{"compound": "InY2Ag", "space_group": "P4/mmm", "method": "vdW-DF3-opt1", "remark": "without LO-TO splitting", "highest optical phonon frequency at Γ [cm^-1]": 150}
{"compound": "ReNi2", "space_group": "Cmcm", "method": "r2SCAN", "remark": "without LO-TO splitting", "highest optical phonon frequency at Γ [cm^-1]": 280}
{"compound": "tetragonal Mg3Cu2In", "space_group": "P4/mmm", "system": "-0.75% biaxial strain parallel to (001)", "method": "r2SCAN", "remark": "doubtful: the k-mesh, or the interpolation on it, may be too coarse; without LO-TO splitting", "highest optical phonon frequency at Γ [cm^-1]": 264}
{"compound": "TiSn3Se8", "space_group": "P2/m", "system": "+3.6% uniaxial strain along [100]", "method": "rVV10", "remark": "without LO-TO splitting", "highest optical phonon frequency at Γ [cm^-1]": 238}
{"compound": "rhombohedral LiRhF6", "space_group": "R-3", "method": "SevenNet-l3i5 (machine-learned potential)", "remark": "without LO-TO splitting", "highest optical phonon frequency at Γ [cm^-1]": 587}
{"compound": "2-manganese tetraphosphide", "method": "PBEsol", "remark": "without LO-TO splitting", "highest optical phonon frequency at Γ [cm^-1]": 543}
{"compound": "Ca3Zn2Ga", "space_group": "P4/mmm", "system": "+0.5% biaxial strain in the (100) plane", "method": "r2SCAN", "remark": "without LO-TO splitting", "highest optical phonon frequency at Γ [cm^-1]": 178}
{"compound": "tetragonal CaZrIr2", "space_group": "P4/mmm", "system": "-4.5% biaxial strain parallel to (001)", "method": "r2SCAN", "remark": "without LO-TO splitting", "highest optical phonon frequency at Γ [cm^-1]": 252}
{"compound": "thortveitite (scandium disilicate)", "space_group": "C2/m", "system": "+1.5% biaxial strain parallel to (100)", "method": "PBEsol", "remark": "without LO-TO splitting", "highest optical phonon frequency at Γ [cm^-1]": 1125}
{"compound": "rhombohedral Al4PAs2Sb", "space_group": "R3m", "method": "GFN1-xTB (tight binding)", "remark": "without LO-TO splitting", "highest optical phonon frequency at Γ [cm^-1]": 408}
{"compound": "Heusler MnFe2Si", "system": "ε_[001] = +1.5%, uniaxial", "method": "r2SCAN", "remark": "without LO-TO splitting", "highest optical phonon frequency at Γ [cm^-1]": 350}
{"compound": "tetragonal Ag5Cu3", "space_group": "P4/mmm", "system": "ε_[110] = +1.5%, uniaxial", "method": "PBEsol", "remark": "without LO-TO splitting", "highest optical phonon frequency at Γ [cm^-1]": 232}